DFT results

gas-phase electron-impact dissociative ionization SO2Cl + e⁻ → O⁺ + SOCl + 2e⁻; B2GP-PLYP-D3(BJ)//ωB97X-D3(BJ) (remark: not checked against measurements); 0 K thermochemical limit for the reaction: 17.20 eV
gas-phase dissociative ionization e⁻ + SiF2(SMe) → SiF2⁺ + SMe + 2 e⁻; CCSD(T)//ωB97X-D3(BJ) (remark: not checked against measurements); 0 K thermochemical limit for the reaction: 12.36 eV
gas-phase ion-pair formation e⁻ + AlMe2(SMe) → AlMe2⁺ + SMe⁻ + e⁻; CCSD(T)//ωB97X-D3(BJ) (remark: not checked against measurements); 0 K thermochemical limit for the reaction: 8.34 eV
gas-phase dissociative electron attachment e⁻ + InMe3(PH3) → InMe2(PH3) + CH3⁻; ωB97M-V//ωB97X-D3(BJ) (remark: not checked against measurements); 0 K thermochemical limit for the reaction: 2.76 eV
gas-phase ion-pair formation e⁻ + SeMe(SMe) → Se(SMe)⁻ + CH3⁺ + e⁻; ωB97M-V//ωB97X-D3(BJ) (remark: not checked against measurements); 0 K thermochemical limit for the reaction: 10.23 eV
gas-phase dissociative electron attachment e⁻ + In(allyl)2 → In(allyl)⁻ + allyl; CCSD(T)//ωB97X-D3(BJ) (remark: not checked against measurements); 0 K thermochemical limit for the reaction: 0.13 eV
H⁻ + FeH(CO)⁺ ion-pair channel of gas-phase FeH2(CO) under electron impact; PBE0-D3(BJ)//ωB97X-D3(BJ) (remark: not checked against measurements; a ground state's spin is unsure); 0 K thermochemical limit for the reaction: 8.98 eV
dissociative electron capture by gaseous SiFI to give SiI + F⁻; r2SCAN-D4//ωB97X-D3(BJ) (remark: not checked against measurements); 0 K thermochemical limit for the reaction: 2.76 eV